monoclinic Na3PdAs3 (C2/m) was studied in r2SCAN, where its formation energy per atom equals -0.51 eV/atom.

Within r²SCAN+rVV10, orthorhombic Ho4OsTe (Pnma) is found to have a bulk elastic modulus of 67 GPa.

trigonal Ba24Hf5ReO36 (P-3) was studied in r²SCANh (remark: the magnetic order is undecided), where its net magnetization equals 0.05 μB/atom.

hexagonal MnNi3Ge2 (P6_3/mmc) was studied in r2SCAN, where its D_calc equals 8.41 g/cm³, its energy relative to the most stable decomposition products equals 29 meV atom⁻¹, its cohesive energy of the solid equals 4.43 eV/atom and its N(EF) equals 0.56 per eV per atom.

tetragonal Ag2CuAsSe4 (I-4) was studied in r²SCAN+rVV10, where its formation energy per atom equals -0.11 eV/atom.

Within r2SCAN, the (1 3 0) surface of orthorhombic Pd4GaSi (Pmc2_1) is found to have a specific surface energy of 1.57 J/m2.

Zr2TiO6 (Pbcn) was studied in r2SCAN, where its G-modulus equals 76 GPa and its Young's modulus equals 200 GPa.

The (2 1 3) surface of tetragonal Re2FeGe (I-4m2) was studied in r2SCAN, where its specific surface energy equals 1.62 J/m2.